First-principles data

| formula | case | theory | remark | isotropic part of the ¹¹⁵In hyperfine tensor [MHz] | smallest-magnitude eigenvalue of the In-115 hyperfine matrix [MHz] | principal hyperfine parameter A_ii of ¹¹⁵In (second largest in magnitude) [MHz] | largest-magnitude eigenvalue of the In-115 hyperfine matrix [MHz] |
|---|---|---|---|---|---|---|---|
| InGaZnO4 in the amorphous phase | In atom (neighbours O at 2.05, 2.05, 2.06, 2.18 and 2.34 Å; nearest metal Ga at 3.10 Å; 2.48 Å from the defect) at an O vacancy holding one H (charge 0; as H on metal; the missing O was bonded to 2 In and 1 Ga; nearest metals Ga at 2.1 Å, Ga at 2.3 Å, In at 2.5 Å, In at 2.7 Å and In at 3.4 Å) | LAK on r2SCAN geometries | not checked against measurements; a learned potential made the glass; it may ionize in a larger cell; the isotropic part lacks core polarization; this form is never the stable one in HSE06 | 97.0 | 94.0 | 94.0 | 102 |